Computed values

formula; symmetry; functional; remark; result; experiment
Ga3SiAsTeSe2; P3m1; vdW-DF3-opt2; -; "density 4.85 g/cm³; energy above competing phases 42 meV/atom"; -
tetragonal RhFe3; I4/mmm; revTPSS; the magnetic order is undecided; "largest atomic moment 2.46 μB; magnetisation 0.70 T; size of the spin polarisation at Fermi level 1 %"; Fe0.75Rh0.25 (alloy): saturation moment per atom 2.39 μB (0 K)
hexagonal Ta4CaO11; P6322; r²SCAN+U; -; magnetic moment 0.00 μB/atom; -
NaPtRhO4; Imma; DFT (r2SCAN); -; "density 7.40 g/cm³; energy above competing phases 2 meV/atom; cohesive energy 4.44 eV/atom"; -